Computed values

wurtzite AlN [P63mc] (uniaxial [11-20] strain of -1.6%) was studied in GGA-PBEsol, where its mean transverse normal strain equals 0.400 %. LaLuAl2O6 [R32] was studied in GGA-PBEsol, where its volume equals 10.3 Å3/atom.